Within r²SCAN, Cu1 S2 Sc1 (I-42d) (remark: without LO-TO splitting) is found to have a maximum zone-center phonon frequency (no LO-TO splitting) of 364 cm^-1.